the study of doping limits (r²SCAN+rVV10, against HSE06's band edges) run on monoclinic Cu₂ZnSnTeSe₃ (Cm) finished: EC − EF at the n-type doping limit = 0.26 eV, p-type doping limit relative to the valence band maximum = -0.14 eV
the study of doping limits (r²SCAN, against HSE06's band edges) run on tetragonal Ba₂ZnN₂ (I4/mmm) finished: EC − EF at the n-type doping limit = -0.73 eV, p-type doping limit relative to the valence band maximum = 0.94 eV, higher of the two doping limits, each measured into the gap from its band edge = 0.94 eV
the study of doping limits (r²SCAN, against HSE06's band edges) run on AgGaS2 (Pna21) finished: EC − EF at the n-type doping limit = 0.63 eV, p-type doping limit relative to the valence band maximum = -0.04 eV, lesser of the p-type doping limit above EV and the n-type doping limit below EC = -0.04 eV
the study of doping limits (r²SCAN+rVV10, against HSE06's band edges) run on monoclinic Ga₆S₇ (P2₁/m) finished: EC − EF at the n-type doping limit = 1.194 eV